Computed values

Crystal & Space group & Theory & Electronic density of states at the Fermi level N(E$_F$) [per eV per atom] \\
\hline
V3Te & Pm-3n & DFT (r2SCAN) & 0.61 \\
Fe$_4$LaSi$_4$ & I4/m & DFT (r2SCAN) & 0.66 \\